Calculated properties

1. conversion of the ring species cyclo[CH2CH2CH2CH2CH]* to cyclo[CH2CH2CH2CHCH]* with release of H* onto Ir(100): harmonic transition-state theory on r²SCAN+rVV10//rev-vdW-DF2 (remark: the same calculation in rev-vdW-DF2 missed its lab check on barriers) 200 °C forward rate constant, log10(k/s⁻¹) 11.5, 300 °C forward rate constant, log10(k/s⁻¹) 11.8, 400 °C forward rate constant, log10(k/s⁻¹) 11.9, base-10 logarithm of the per-site reverse rate constant in s⁻¹ at 300 °C and unit coverages 4.2
2. the reaction H2* → 2 H* on Rh(211) precovered with 2.2 acac per nm², 1.78 nm² cell, acac: acetylacetonate: harmonic transition-state theory on RPBE//rev-vdW-DF2 (remark: it may split as it lands) 200 °C forward rate constant, log10(k/s⁻¹) 13.0, 300 °C forward rate constant, log10(k/s⁻¹) 13.1, 400 °C forward rate constant, log10(k/s⁻¹) 13.0
3. AlH3–N(CH3)3 bond cleavage in adsorbed AlH3(N(CH3)3) on Mo(110) precovered by 10.7 O/nm², giving AlH3* + N(CH3)3*, supercell area of 1.12 nm²: harmonic transition-state theory on rev-vdW-DF2 (remark: this method missed its lab check on clean surfaces' barriers; the layer rearranges into a higher form than its reference, and a lower one may exist; an adsorbed state may be short-lived; it may split as it lands; the layer has a lower arrangement that the search missed; only an estimate, as no saddle converged; may be too fast, as any rise to the separated fragments isn't counted; further bonds break past the saddle) 200 °C forward rate constant, log10(k/s⁻¹) 2.4, 300 °C forward rate constant, log10(k/s⁻¹) 4.5, 400 °C forward rate constant, log10(k/s⁻¹) 6.0